According to BEEF-vdW, Fe2Co8Ni5Pd in Cm (remark: doubtful: it includes the strain energy of another functional's geometry) has an excess enthalpy over a mechanical mixture of Pm FeCo4Pd3 and Pm FeCo4Ni3 of 5.571 meV atom⁻¹.